Calculated properties

ordered W0.5Mo0.5SeTe [P-6m2] by PBE+D3(BJ) -> mean electron mass 0.69 electron masses
rhombohedral double perovskite TaBiBa2O6, under biaxial strain of +1% in the (0001) plane by PBEsol -> energy relative to the unstrained cell 2.361 meV/atom, mean in-plane stress, positive in tension 2.396 GPa